compound & case & theory & remark & result \\
\hline
CH2CCHCCH* + O* → CHCCHCCH* + OH* on Mo(110) & - & harmonic transition-state theory on RPBE//rev-vdW-DF2 & - & log10 of the forward reaction rate per site in s⁻¹ at unit coverages and 200 °C -0.6; log10 of the forward reaction rate per site in s⁻¹ at unit coverages and 300 °C 1.8; log10 of the forward reaction rate per site in s⁻¹ at unit coverages and 400 °C 3.5; log₁₀(k_−1/s⁻¹), reverse step, per site with θ = 1 for each reacting adsorbate, T = 300 °C 5.5 \\
reaction Ru(acac)2* + H* → Ru(acac)* + Hacac* on Al-terminated RuAl(100) & Hacac: acetylacetone (enol), acac: acetylacetonate & harmonic transition-state theory on optB88-vdW//rev-vdW-DF2 & the same calculation in rev-vdW-DF2 missed its lab check on barriers; only an estimate, as no saddle converged & log10 of the forward reaction rate per site in s⁻¹ at unit coverages and 200 °C -14.5; log10 of the forward reaction rate per site in s⁻¹ at unit coverages and 300 °C -9.7; log10 of the forward reaction rate per site in s⁻¹ at unit coverages and 400 °C -6.4; log₁₀(k_−1/s⁻¹), reverse step, per site with θ = 1 for each reacting adsorbate, T = 300 °C -3.4 \\
the reaction SiH3SiHSiH3* → SiH3SiH* + SiH3* on Si-terminated C54-TiSi2(111) & - & harmonic transition-state theory on rev-vdW-DF2 & this method missed its lab check on barriers; the saddle has no imaginary mode on a rigid slab & log10 of the forward rate constant in s⁻¹ at 200 °C 9.1; log10 of the forward rate constant in s⁻¹ at 300 °C 9.3; log10 of the forward rate constant in s⁻¹ at 400 °C 9.5; log₁₀(k_−1/s⁻¹), reverse step, per site with θ = 1 for each reacting adsorbate, T = 300 °C 8.5 \\
CH2C(O)CCO* + O* → CHC(O)CCO* + OH* on Ir(211) & - & harmonic transition-state theory on r2SCAN+rVV10//rev-vdW-DF2 & the same calculation in rev-vdW-DF2 missed its lab check on barriers & log10 of the forward reaction rate per site in s⁻¹ at unit coverages and 200 °C -4.8; log10 of the forward reaction rate per site in s⁻¹ at unit coverages and 300 °C -1.8; log10 of the forward reaction rate per site in s⁻¹ at unit coverages and 400 °C 0.4; log₁₀(k_−1/s⁻¹), reverse step, per site with θ = 1 for each reacting adsorbate, T = 300 °C -1.9 \\
NH3* decomposition to NH2* + H* over Ru(0001) in the presence of coadsorbed ethylcyclopentadienyl (EtCp) at 1.9 nm⁻² & slab cell with a surface area of 1.59 nm² & harmonic transition-state theory on RPBE//rev-vdW-DF2 & - & log10 of the forward rate constant in s⁻¹ at 200 °C 2.3; log10 of the forward rate constant in s⁻¹ at 300 °C 4.2; log10 of the forward rate constant in s⁻¹ at 400 °C 5.5; log₁₀(k_−1/s⁻¹), reverse step, per site with θ = 1 for each reacting adsorbate, T = 300 °C 2.2; log10 of the reactive sticking probability at 300 °C, assuming no blocking by the layer -10.8 \\
dissociation of adsorbed CH3CH(CH3)NCCH3 into CH3C(CH3)NCCH3* and H* on Al-terminated θ-CuAl2(001) & - & harmonic transition-state theory on r2SCAN+rVV10//rev-vdW-DF2 & the same calculation in rev-vdW-DF2 missed its lab check on barriers & log10 of the forward rate constant in s⁻¹ at 200 °C 5.0; log10 of the forward rate constant in s⁻¹ at 300 °C 6.3; log10 of the forward rate constant in s⁻¹ at 400 °C 7.3; log₁₀(k_−1/s⁻¹), reverse step, per site with θ = 1 for each reacting adsorbate, T = 300 °C 8.4 \\
reaction Ti(N(CH3)2)2(CH3)Cl* + H* → Ti(N(CH3)2)2Cl* + CH4* on Al-terminated Al3Ti(110) & - & harmonic transition-state theory on optB88-vdW//rev-vdW-DF2 & the same calculation in rev-vdW-DF2 missed its lab check on barriers & log10 of the forward reaction rate per site in s⁻¹ at unit coverages and 200 °C 5.4; log10 of the forward reaction rate per site in s⁻¹ at unit coverages and 300 °C 6.8; log10 of the forward reaction rate per site in s⁻¹ at unit coverages and 400 °C 7.9; log₁₀(k_−1/s⁻¹), reverse step, per site with θ = 1 for each reacting adsorbate, T = 300 °C -2.5 \\
the reaction Al(CH3)2Cl* → Al(CH3)2* + Cl* on Al-terminated γ-TiAl(110) precovered with 8.8 Cl per nm² & 1.37 nm² cell & harmonic transition-state theory on rev-vdW-DF2 & this method missed its lab check on clean surfaces' barriers; the surface itself rearranges; the layer rearranges into a lower form than its reference; an adsorbed state may be short-lived; the barrier may be far too high, as the path may not begin at the reactant's lowest pose; counts from the reactant's rearranged layer; the search may have missed a lower arrangement of the layer; may include a further rebuilding of the surface; the layer is metastable; getting through the layer probably has a higher barrier; may be too fast, as any rise to the separated fragments isn't counted & log10 of the forward rate constant in s⁻¹ at 200 °C -2.4; log10 of the forward rate constant in s⁻¹ at 300 °C -0.3; log10 of the forward rate constant in s⁻¹ at 400 °C 1.2 \\